Simulation summary

| Crystal | Symmetry | Theory | Result |
|---|---|---|---|
| Li₄Pt₂AlGe | P4̄m2 | r²SCAN | zz component of the Al electric-field-gradient tensor in its principal axis system -0.13 ×10²¹ V/m²; aluminum electric field gradient (EFG) asymmetry parameter 0.00; abs(CQ) for Al 0.447 MHz; highest Al NQR frequency 0.134 MHz; zz component of the Ge electric-field-gradient tensor in its principal axis system 1.20 ×10²¹ V/m²; germanium electric field gradient (EFG) asymmetry parameter 0.00 |
| Ba6RhAs2I3 | C2/m | r²SCAN+rVV10 | zz component of the Rh electric-field-gradient tensor in its principal axis system -0.38 ×10²¹ V/m²; rhodium electric field gradient (EFG) asymmetry parameter 0.00; zz component of the As electric-field-gradient tensor in its principal axis system 3.66 ×10²¹ V/m²; arsenic electric field gradient (EFG) asymmetry parameter 0.00; abs(CQ) for As 27.5 MHz; highest As NQR frequency 13.8 MHz |
| UVI6 | C2/m | r²SCAN+U+rVV10 | zz component of the V electric-field-gradient tensor in its principal axis system -0.56 ×10²¹ V/m²; vanadium electric field gradient (EFG) asymmetry parameter 0.04; abs(CQ) for V 0.709 MHz; highest V NQR frequency 0.152 MHz |
| GdSeI | Pmmn | r²SCAN+rVV10 | zz component of the I electric-field-gradient tensor in its principal axis system -11.7 ×10²¹ V/m²; iodine electric field gradient (EFG) asymmetry parameter 0.21; abs(CQ) for I 195 MHz; highest I NQR frequency 58.1 MHz |